DFT results

When the neutral Ar_i defect in WZ indium monoarsenide (36-atom cell, As-rich) is calculated with SevenNet-l3i5 (machine-learned potential), the ΔEf is 0.80 eV.